DFT results

crystal; symmetry; system; method; ionization potential (IP) [eV]
In2GaAsSb2; P3m1; (11-20) surface, 6.6 Å film; GGA-PBEsol; 4.70
SnSb2Te4; R-3m; two-dimensional (2D) nanosheet, 1 monolayer; rev-vdW-DF2; 5.08
Na2PtC2; P-3m1; (11-20) surface, 4.5 Å film; HSE06@PBE; 3.52
Al2InP2As; Imm2; (100) facet, 8.0-Å-thick slab; GGA-PBE; 5.33